First-principles data

According to HSE06 hybrid DFT, the Al-vacancy pair (Al_Si–v_C) in 4H-CSi (4H polytype, charge 0, spin 1/2, on the hexagonal site of C and the quasi-cubic site of Si, about Cs symmetry, nucleus: Si with 4 C at 1.88 to 1.89 Å, 3.04 Å from the atom with the most spin, mean of 2 alike) (remark: the isotropic part lacks core polarization) has an eigenvalue of A(²⁹Si) closest to zero of -19.6 MHz, an intermediate-magnitude principal value of the ²⁹Si hyperfine tensor of -20.1 MHz and a ²⁹Si principal hyperfine coupling constant of largest magnitude of -25.6 MHz.
At the HSE06 hybrid DFT level, the vacancy-Li pair (v_Si–Li_i) in Si-I (charge +1, spin 1, about Cs symmetry, nucleus: Si with 4 Si at 2.36 to 2.38 Å, 6.86 Å from the atom with the most spin) (remark: the isotropic part lacks core polarization) shows an eigenvalue of A(²⁹Si) closest to zero of -7.38 MHz, an intermediate-magnitude principal value of the ²⁹Si hyperfine tensor of -7.84 MHz and a ²⁹Si principal hyperfine coupling constant of largest magnitude of -15.2 MHz.
According to HSE06 hybrid DFT, a missing Si atom (v_Si) in zircon-type HfO4Si (charge +1, spin 3/2, about Cs symmetry, nucleus: Si with 5 O at 1.65 to 1.78 Å, part of the defect, 3.28 Å from the atom with the most spin) (remark: this charge is never the stable one; a lower, rearranged state exists; the state is in doubt; the ground state is unsure; the isotropic part lacks core polarization) has an eigenvalue of A(²⁹Si) closest to zero of 8.43 MHz, an intermediate-magnitude principal value of the ²⁹Si hyperfine tensor of 8.86 MHz and a ²⁹Si principal hyperfine coupling constant of largest magnitude of 9.07 MHz.
At the HSE06 hybrid DFT level, interstitial O next to interstitial O in alpha-quartz SiO2 (space group P3221) (charge +1, spin 1/2, about C2 symmetry, nucleus: Si with 4 O at 1.59 to 1.64 Å, 2.83 Å from the atom with the most spin, mean of 2 alike) (remark: the isotropic part lacks core polarization) shows an eigenvalue of A(²⁹Si) closest to zero of -0.14 MHz, an intermediate-magnitude principal value of the ²⁹Si hyperfine tensor of -0.22 MHz and a ²⁹Si principal hyperfine coupling constant of largest magnitude of -1.98 MHz.
According to HSE06 hybrid DFT, the Si-O pair (Si_In–O_i) in bixbyite In2O3 (charge +2, spin 1/2, on the In site with 6 O at a mean 2.19 Å, about C1 symmetry, nucleus: Si with 6 O at 1.73 to 1.92 Å, part of the defect, 1.87 Å from the atom with the most spin) (remark: the isotropic part lacks core polarization) has an eigenvalue of A(²⁹Si) closest to zero of 12.4 MHz, an intermediate-magnitude principal value of the ²⁹Si hyperfine tensor of 13.5 MHz and a ²⁹Si principal hyperfine coupling constant of largest magnitude of 13.6 MHz.
At the HSE06 hybrid DFT level, Fe at an interstitial site (Fe_i) in beta-N4Si3 (charge +2, spin 2, about Ci symmetry, nucleus: Si with 4 N at 1.70 to 1.77 Å, 2.84 Å from the atom with the most spin, mean of 2 alike) (remark: the isotropic part lacks core polarization) shows an eigenvalue of A(²⁹Si) closest to zero of 0.48 MHz, an intermediate-magnitude principal value of the ²⁹Si hyperfine tensor of 0.51 MHz and a ²⁹Si principal hyperfine coupling constant of largest magnitude of -1.41 MHz.
According to HSE06 hybrid DFT, O on N's site in Si2N2O (space group Cmc21) (charge -2, spin 1/2, about C1 symmetry, nucleus: Si with 2 O at 1.71 to 1.75 Å and 2 N at 1.75 to 1.81 Å, 2.83 Å from the atom with the most spin) (remark: this charge is never the stable one; the isotropic part lacks core polarization) has an eigenvalue of A(²⁹Si) closest to zero of -307 MHz, an intermediate-magnitude principal value of the ²⁹Si hyperfine tensor of -308 MHz and a ²⁹Si principal hyperfine coupling constant of largest magnitude of -367 MHz.
At the HSE06 hybrid DFT level, substitutional Cu on the Si site (Cu_Si) in zinc-blende GeSi (an ordered alloy, charge 0, spin 1/2, about Cs symmetry, nucleus: Si with 4 Ge at 2.39 to 2.41 Å, 6.04 Å from the atom with the most spin, mean of 2 alike) (remark: not the lowest state that a search found; not HSE06's ground state; probably depends on the cell's size; a mean over unlike nuclei or directions; sensitive to the k-mesh; rough, as it's sensitive to the k-mesh; the isotropic part lacks core polarization) shows an eigenvalue of A(²⁹Si) closest to zero of -5.92 MHz, an intermediate-magnitude principal value of the ²⁹Si hyperfine tensor of -6.13 MHz and a ²⁹Si principal hyperfine coupling constant of largest magnitude of -15.5 MHz.